Computed values

isolated Co(ads) at step B (triangular microfacet) of Ni(111) | transition-state theory on RPBE (remark: the same calculation in r2SCAN+rVV10 missed its lab check on barriers; the adatom is metastable, as it's lower once it enters or rearranges the surface) | intralayer hop rate per path on the terrace, 25 °C 4.6e+10 s⁻¹ | intralayer hop rate per path on the terrace, 100 °C 1e+11 s⁻¹
single Mn atom adsorbed at a close-packed step of Pt(100) | transition-state theory on RPBE with r2SCAN+rVV10's prefactor (remark: the same calculation in r2SCAN+rVV10 missed its lab check on barriers) | intralayer hop rate per path on the terrace, 25 °C 0.074 s⁻¹ | intralayer hop rate per path on the terrace, 100 °C 42 s⁻¹ | intralayer hop rate per path on the terrace, 250 °C 59000 s⁻¹ | intralayer hop rate per path on the terrace, 400 °C 3.3e+06 s⁻¹
isolated Co(ads) at step B (triangular microfacet) of Zr(0001) | transition-state theory on r2SCAN+rVV10 with PBEsol's prefactor (remark: this method missed its lab check on barriers; functionals disagree on its spin; the slab's magnetism may be an artefact; only a scale, as the barrier is under 3 kT) | intralayer hop rate per path on the terrace, 250 °C 2.4e+11 s⁻¹ | intralayer hop rate per path on the terrace, 400 °C 4.6e+11 s⁻¹
isolated Ag(ads) at step B (triangular microfacet) of Ru(0001) | transition-state theory on PBEsol (remark: the same calculation in r2SCAN+rVV10 missed its lab check on barriers) | intralayer hop rate per path on the terrace, 25 °C 5.3e+10 s⁻¹
single Ti atom adsorbed at a close-packed step of V(110) | transition-state theory on PBEsol (remark: the same calculation in r2SCAN+rVV10 missed its lab check on barriers) | intralayer hop rate per path on the terrace, 25 °C 1.6e+10 s⁻¹ | intralayer hop rate per path on the terrace, 100 °C 4.7e+10 s⁻¹ | intralayer hop rate per path on the terrace, 250 °C 1.6e+11 s⁻¹